Formula  Space group  System  Method  E<sub>surf</sub> [J/m2]
LaPd<sub>2</sub>GeSb(110)  P4/nmm  6.7 Å film  DFT-r2SCAN  1.15